DFT results

Task: estimate the r2SCAN+rVV10 result for the neutral point defect Pd_Nb in tetragonal Cr2 Nb1 Pd9 [P4/mmm, #123] (48-atom cell, chemical potentials of the pure elements) (remark: doubtful: it includes the strain energy of another functional's geometry).
Answer: formation energy 1.87 eV